r²SCAN gives LaCu6Al5 [Fddd] a real part of the relative permittivity at 633 nm of -3.1 and an ε2 at 633 nm of 29.
r2SCAN+U predicts that Sr2NpMoO6 [P2_1/c] has a mh at 12° to [100] of 3.1 m_e, a hole effective mass along the b axis of 4.0 m_e and a hole mass 12° off the ab-plane normal of 4.1 m_e.
r2SCAN + SOC predicts that La3NbO7 [C222_1] has a spin splitting of the valence band of 3 meV, a conduction-band spin splitting Δc of 0.00 meV and a CB spin-splitting coefficient α of 0.10 eV Å.
r2SCAN+U predicts that Sr2CrNbO6 [C2/m] has a conduction-band effective mass along the bc-plane normal of 0.49 m_e, a me* along c of 0.97 m_e and an electron effective mass along b of 0.98 m_e.
r2SCAN+U gives Ca2YMn3O9 [Pnma] a Ca 3d partial density of states at the Fermi level per eV per Ca atom of 0.006, an Y 4d partial density of states at the Fermi level per eV per Y atom of 0.012, a Mn 3d partial density of states at the Fermi level per eV per Mn atom of 0.35 and an O 2p partial density of states at the Fermi level per eV per O atom of 0.079.
r2SCAN+rVV10 predicts that Cs2Li3Br5 [C2/m] has an effective mass of holes in the c direction of 0.82 m_e, an effective hole mass mh along the reciprocal axis a* of 5.3 m_e and a hole effective mass along the b axis of 5.6 m_e.
r²SCAN predicts that Ba5La [P2/m] has a density ρ of 3.81 g/cm3.
HSE06 predicts that RbNaCd3O4 [Cm] has a calculated direct band gap of 1.78 eV and a calculated band gap including spin-orbit coupling of 1.78 eV.